PBEsol run on B6N3AsP2 [P31m] finished: orientationally averaged effective hole mass (harmonic average) = 0.395 m_0
PBE0@PBE run on (100)-oriented zinc dichloride surface [No. 33], 9.6 Å thick finished: conduction band minimum below the vacuum level = 3.1 eV
PBE run on (110)-oriented Pt3Cu surface [No. 47], 9.0 Å thick finished: surface energy = 1.4 J/m2
r2SCAN run on (100)-oriented YNi2Si2 surface [No. 139], 7.8 Å thick finished: work function = 4.2 eV
LDA run on Ta3CN2 [No. 155] finished: density of states within about 0.4 eV of the Fermi energy = 0.398 states/eV per atom, Γ-point frequency of the computational cell's topmost phonon branch = 672.3 cm-1, TaN–TaC mixing energy (P-6m2 endmembers as reference) = -35.07 meV atom⁻¹
r2SCAN run on KRbH2 [No. 123], Sr on the K site, 1 of 8 replaced finished: lattice parameter a = 4.129 Å, lattice parameter c = 5.853 Å, doped-site bond distance d_avg, averaged over the 6 nearest neighbours = 2.568 Å, change in cell volume per atom = -0.027 %
r2SCAN run on cadmium silicon diarsenide, (11-20) film, approximately 8 Å thick, indexed in the ordered unit cell, with Bi on the outermost As sites finished: conduction band minimum below the vacuum level = 4.2 eV
PBE run on ScAlN2 [No. 156] (remark: doubtful: it includes the strain energy of another functional's geometry) finished: formation energy = -1.4 eV per atom
PBEsol run on GeSi9 [No. 8], neutral Si-site vacancy (site 9 of 9), 30-atom cell, Si-rich growth conditions finished: defect formation energy = 2.6 eV
MACE-MPA-0 (machine-learned potential) run on Ba2SrZrSn2O9 [No. 156] finished: volume = 15 Å³/atom
PBEsol run on RbKSn2O3 [No. 166] finished: bulk modulus B = 31 GPa
r2SCAN run on Sc2CSe [R3m], (11-20) surface, 5.7 Å film finished: conduction band minimum below the vacuum level = 2.7 eV
HSE06@PBE run on Pb4HfZrSn2O12 [Amm2] finished: calculated band gap = 3.4 eV
HSE03 run on Y2ZnS4 [Fd-3m] finished: calculated largest gap near EF = 1.442 eV, calculated electronic gap between occupied and empty levels = 1.442 eV
rigid-ion Morse (force field) run on Zn2Ti3O8 [R-3m], (0001) surface, 9.4 Å film finished: surface energy = 0.7 J/m2
PBEsol run on (001)-oriented B20 manganese silicide surface [No. 198], 11.2 Å thick finished: density of states within about 0.2 eV of the Fermi energy = 0.588 states/eV per atom, spin polarisation of the electronic states near the Fermi level = -40.30 %, largest local magnetic moment (spin contribution) = 2.552 Bohr magnetons